First-principles data

MeNH2 adsorbed on bare TiN(100), coverage 0.86 per nm², intact
functional: r2SCAN+rVV10
remark: the program warned about an electronic state
minimum N-Ti distance between adsorbate N and surface Ti: 2.28 angstrom
largest adsorption-induced change in C-N bond length: 0.007 angstrom
largest adsorption-induced change in C-H bond length: -0.007 angstrom
largest adsorption-induced change in N-H bond length: 0.004 angstrom